DFT results

[HSE06+BSE] HfSnO4 in #119, (110)-plane biaxial strain: +1.6%, cell clamped out of plane: electron–hole binding energy of the lowest direct excitonic state = 0.416 eV, E_X (lowest bright state) = 4.394 eV, n_BSE(589 nm) = 2.065
[HSE06+BSE] Na2Hf2O5 in #12: electron–hole binding energy of the lowest direct excitonic state = 0.700 eV, E_X (lowest bright state) = 4.341 eV, n_BSE(589 nm) = 1.833
[HSE06+BSE] zircon-type hafnium silicate: electron–hole binding energy of the lowest direct excitonic state = 1.020 eV, E_X (lowest bright state) = 6.610 eV, n_BSE(589 nm) = 2.013
[HSE06+BSE] LiIO3 in P63, at 10 GPa: electron–hole binding energy of the lowest direct excitonic state = 0.532 eV, E_X (lowest bright state) = 4.210 eV, n_BSE(589 nm) = 2.308 [experiment: LiIO3 (P63) at ambient pressure: refractive index 1.86 (single crystal)]